1. inverse spinel MgIn2O4 (Imma): DD-RSH-CAM with spin-orbit coupling computed excess of the least direct gap over the band gap by DD-RSH-CAM 0.00 eV
2. SrCa2CdO4 (Cmmm): DFT-r2SCAN volume 14 Å³/atom
3. Ti3GeN (Cmcm), (131) facet: r2SCAN+rVV10 surface energy 2.4 J/m2
4. Zr10Al3Sb3 (Fmm2): DFT-r2SCAN volume 22 Å³/atom
5. Re2FeGe5 (P-4n2): DFT-r2SCAN formation energy 0.1 eV/atom
6. Li2PdBr4 (Cmce): r2SCAN+rVV10 magnetic moment 0.0 μB/atom
7. GeW17Se36 (P-6m2): r2SCAN+rVV10 density 8.90 g/cm³, energy above competing phases 59 meV/atom, cohesive energy 5.06 eV/atom
8. Pt11GaS24 (R-3): rev-vdW-DF2 formation energy -0.4 eV/atom
9. Pt6Cu5As (Immm): the RPA on the rivals' mixture (on r2SCAN's orbitals) energy above the rivals' mixture by the RPA 17 meV per atom
10. MnCoP (Pnma), (210) facet: DFT-r2SCAN surface energy 1.6 J/m2
11. ScTi4N5 (Immm): r2SCAN, for its lowest face surface energy 1.45 J/m², work function 2.61 eV
12. Cu2CdGeTe2Se2 (C2): r2SCAN+rVV10 density 5.92 g/cm³, energy above competing phases 21 meV/atom, cohesive energy 3.29 eV/atom
13. Ca2MgO3 (P-3m1), cesium dopant on a calcium site (Cs(Ca)): r2SCAN, against HSE06's band edges defect's acceptor level, above the valence-band top 1.58 eV, defect's deepest level, from the nearer band edge 1.58 eV
14. RhZn (Pm-3m), interstitial C: DFT-r2SCAN binding energy of one added C atom -1.46 eV, volume that one added C atom takes up 9.8 Å³, change of the cell's net moment with one C atom added 0.00 μB
15. NiCr2Se4 (Fd-3m): DFT-r2SCAN magnetic moment 0.6 μB/atom
16. CaIn5O8 (R-3m): DFT-r2SCAN formation energy -1.9 eV/atom